Simulation summary

[transition-state theory on r²SCAN+rVV10] isolated Pd atom on H–Si(111) with one H bonded to every outermost Si atom (remark: this method missed its lab check on barriers; it lies within the top layers, so is no ordinary adatom): rate per path of hopping in the easiest direction (25 °C) = 29000 s⁻¹, rate per path of hopping in the easiest direction (100 °C) = 1.2e+06 s⁻¹, rate per path of hopping in the easiest direction (250 °C) = 9.1e+07 s⁻¹, rate per path of hopping in the easiest direction (400 °C) = 9.8e+08 s⁻¹
[transition-state theory on PBEsol] Ru adatom on N-covered Ru(0001) (θ = 0.25 ML) (remark: not checked against measurements; functionals disagree on its spin; the added element's arrangement is assumed; the prefactor is assumed, and may be tenfold off): rate per path of hopping in the easiest direction (25 °C) = 1.4e+08 s⁻¹, rate per path of hopping in the easiest direction (100 °C) = 1.5e+09 s⁻¹, rate per path of hopping in the easiest direction (250 °C) = 2.4e+10 s⁻¹, rate per path of hopping in the easiest direction (400 °C) = 1.2e+11 s⁻¹
[transition-state theory on rev-vdW-DF2] a single Mg adatom on bare TiN(111), ending in Ti (remark: the same calculation in r2SCAN+rVV10 missed its lab check on barriers; the program warned about an electronic state; only a scale, as the barrier is under 3 kT): rate per path of hopping in the easiest direction (25 °C) = 3.2e+11 s⁻¹, rate per path of hopping in the easiest direction (100 °C) = 4.7e+11 s⁻¹, rate per path of hopping in the easiest direction (250 °C) = 7.3e+11 s⁻¹, rate per path of hopping in the easiest direction (400 °C) = 9.4e+11 s⁻¹
[transition-state theory on r²SCAN+rVV10] a single Fe adatom on Cu(111) (remark: this method missed its lab check on barriers; only a scale, as the barrier is under 3 kT): rate per path of hopping in the easiest direction (25 °C) = 2.6e+11 s⁻¹, rate per path of hopping in the easiest direction (100 °C) = 4e+11 s⁻¹, rate per path of hopping in the easiest direction (250 °C) = 6.5e+11 s⁻¹, rate per path of hopping in the easiest direction (400 °C) = 8.5e+11 s⁻¹
[transition-state theory on r²SCAN+rVV10] a single P adatom on Mo(110) (remark: this method missed its lab check on barriers): rate per path of hopping in the easiest direction (25 °C) = 0.0094 s⁻¹, rate per path of hopping in the easiest direction (100 °C) = 8.2 s⁻¹, rate per path of hopping in the easiest direction (250 °C) = 18000 s⁻¹, rate per path of hopping in the easiest direction (400 °C) = 1.3e+06 s⁻¹
[transition-state theory on r²SCAN+rVV10] individual silver atom on a bare (0001)-oriented alpha-Al₂O₃ substrate (remark: this method missed its lab check on barriers; the prefactor is assumed, and may be tenfold off): rate per path of hopping in the easiest direction (25 °C) = 3.4e+10 s⁻¹, rate per path of hopping in the easiest direction (100 °C) = 1.2e+11 s⁻¹
[transition-state theory on PBEsol with r²SCAN+rVV10's prefactor] a single Ge adatom on Ir(111) (remark: the same calculation in r2SCAN+rVV10 missed its lab check on barriers): rate per path of hopping in the easiest direction (25 °C) = 1.2e+09 s⁻¹, rate per path of hopping in the easiest direction (100 °C) = 5.5e+09 s⁻¹, rate per path of hopping in the easiest direction (250 °C) = 3.1e+10 s⁻¹, rate per path of hopping in the easiest direction (400 °C) = 8.3e+10 s⁻¹
[transition-state theory on RPBE] Na_1 on Co(0001) (remark: the same calculation in r2SCAN+rVV10 missed its lab check on barriers; the prefactor is assumed, and may be tenfold off; only a scale, as the barrier is under 3 kT): rate per path of hopping in the easiest direction (25 °C) = 5.1e+12 s⁻¹, rate per path of hopping in the easiest direction (100 °C) = 6.7e+12 s⁻¹, rate per path of hopping in the easiest direction (250 °C) = 9.8e+12 s⁻¹, rate per path of hopping in the easiest direction (400 °C) = 1.3e+13 s⁻¹
[transition-state theory on PBEsol with r²SCAN+rVV10's prefactor] isolated Ru adatom on W(110) with 25% Pb in the top layer (remark: not checked against measurements; the adatom is metastable, as it's lower once it enters or rearranges the surface; the added element's arrangement is assumed): rate per path of hopping in the easiest direction (25 °C) = 6.6e-15 s⁻¹, rate per path of hopping in the easiest direction (100 °C) = 1.3e-09 s⁻¹, rate per path of hopping in the easiest direction (250 °C) = 0.0014 s⁻¹, rate per path of hopping in the easiest direction (400 °C) = 3.1 s⁻¹
[transition-state theory on r²SCAN+rVV10 with PBEsol's prefactor] single Rh adatom on Rh(111) with a 3:1 Rh:W mixed surface layer (remark: not checked against measurements; the program warned about an electronic state; the slab's magnetism may be an artefact; the added element's arrangement is assumed): rate per path of hopping in the easiest direction (25 °C) = 1.9e-05 s⁻¹, rate per path of hopping in the easiest direction (100 °C) = 0.051 s⁻¹, rate per path of hopping in the easiest direction (250 °C) = 430 s⁻¹, rate per path of hopping in the easiest direction (400 °C) = 64000 s⁻¹
[transition-state theory on PBEsol with r²SCAN+rVV10's prefactor] isolated Mo adatom on Ta(110) with 25% Sn in the top layer (remark: not checked against measurements; the added element's arrangement is assumed): rate per path of hopping in the easiest direction (25 °C) = 3.8e-15 s⁻¹, rate per path of hopping in the easiest direction (100 °C) = 1.2e-09 s⁻¹, rate per path of hopping in the easiest direction (250 °C) = 0.0022 s⁻¹, rate per path of hopping in the easiest direction (400 °C) = 6.6 s⁻¹
[transition-state theory on PBEsol] a single Co adatom on Pd(100) (remark: the same calculation in r2SCAN+rVV10 missed its lab check on barriers): rate per path of hopping in the easiest direction (25 °C) = 1.4e-06 s⁻¹, rate per path of hopping in the easiest direction (100 °C) = 0.0072 s⁻¹, rate per path of hopping in the easiest direction (250 °C) = 120 s⁻¹, rate per path of hopping in the easiest direction (400 °C) = 27000 s⁻¹
[transition-state theory on r²SCAN+rVV10 with PBEsol's prefactor] Pt adatom on Pt(110) (remark: this method missed its lab check on barriers; the slab's magnetism may be an artefact): rate per path of hopping in the easiest direction (25 °C) = 2.4e-06 s⁻¹, rate per path of hopping in the easiest direction (100 °C) = 0.0098 s⁻¹, rate per path of hopping in the easiest direction (250 °C) = 130 s⁻¹, rate per path of hopping in the easiest direction (400 °C) = 24000 s⁻¹
[transition-state theory on PBEsol with r²SCAN+rVV10's prefactor] one hydrogen atom adsorbed on the bare (0001) face of β-phase Si₃N₄ (remark: the same calculation in r2SCAN+rVV10 missed its lab check on barriers; the surface is metastable, as it has a lower form): rate per path of hopping in the easiest direction (25 °C) = 1.2e-21 s⁻¹, rate per path of hopping in the easiest direction (100 °C) = 8.7e-15 s⁻¹, rate per path of hopping in the easiest direction (250 °C) = 5.9e-07 s⁻¹, rate per path of hopping in the easiest direction (400 °C) = 0.014 s⁻¹